DFT results

With PBEsol ΔSCF on r2SCAN+rVV10 geometries, we obtain for a surface Mo atom (bonded to 10 Mo, and to N of the adsorbate; 0.2 Å above the adsorbate-free surface's top heavy atom; one of 3 alike) beside intact adsorbed Zr(NMe2)4 on pristine Mo(110) (0.89 nm⁻² coverage) (remark: its lab check passed, but had no case like this) a core-level Mo 3d5/2 binding energy (from the Fermi level, calibrated to one measured line) of 227.81 eV and a core-level Mo 3d5/2 binding-energy shift (relative to the substrate's own line) of -0.09 eV.